Simulation summary

α-cristobalite SiO2(101) surface with 4.9 single silanol groups per nm², band of the symmetric Al-O stretch of OH bonded to Al (mixed with the Al-O stretch of O bonded to Al and Si; bend of OH bonded to Al; one mode per cell) at the reacting site before the step Al-O-H* + Hf(NMe2)4 → Al-O-Hf(NMe2)3* + HNMe2 (earlier: AlMe3 monomer binds at O-H and loses Me as CH4, then H2O replaces the grafted group's Me with OH, releasing CH4 (twice)), slab model with a cell area of 1.6 nm²; r²SCAN+rVV10; average bond length for the stretching mode 1.726 angstrom; bond-parallel Cartesian force constant k_∥ between the two bonded atoms 20.2 eV/Å²